First-principles data

formula & case & functional & remark & result \\
\hline
Al in place of N in the a-ZrO$_{2}$ stack between TiN(001) electrodes, with an added 5.2 O/nm² & z = 1.8 Å from the electrode's outer plane, interface 1, 5 Ti coordination, 8.6×10¹³ cm⁻² & PBEsol & one site in one model; the defect moves or rebonds away from this site; includes another atom's leaving its site; includes a wider rearrangement of the stack; not checked against measurements & formation energy at the electrode's Fermi level (against fcc Al and N2 molecules) -1.80 eV \\
W on Mo's site in a stack of amorphous Al2O3 between Mo(110) electrodes with 6.2 more O per nm² & in the electrode's outer plane at interface 1, at a site bonded to 6 Mo + 3 O, 8.9×10¹³ per cm² & PBEsol & one site in one model; not checked against measurements & formation energy at the electrode's Fermi level (against bcc W and bcc Mo) 0.23 eV \\
Al in place of Ta in the a-Ta$_{2}$O$_{5}$ stack between TiN(001) electrodes, with an added 5.2 O/nm² & 2.8 angstrom from the electrode's outer atomic plane at interface no. 1, bonding partners 1 N and 6 O, 8.6×10¹³ per square centimetre & r2SCAN & one site in one model; includes a wider rearrangement of the stack; not checked against measurements & formation energy at the electrode's Fermi level (against fcc Al and bcc Ta) 0.86 eV \\
V_O in a stack of (010) m-HfO$_{2}$ between Mo(110) electrodes & 6.6 angstrom from the electrode's outer atomic plane at interface no. 2, inside monoclinic HfO$_{2}$, bonding partners 4 Hf, 9.4×10¹³ per square centimetre & LAK & one site in one model; only metastable here; not checked against measurements & formation energy with E$_{F}$ at the electrode Fermi level, relative to O$_{2}$ molecules 6.65 eV; scavenging energy for moving this site's O to an interstitial site inside the electrode (negative = favourable) 6.04 eV; energy to move O from this site to the nearer interface (negative if favorable) 1.72 eV \\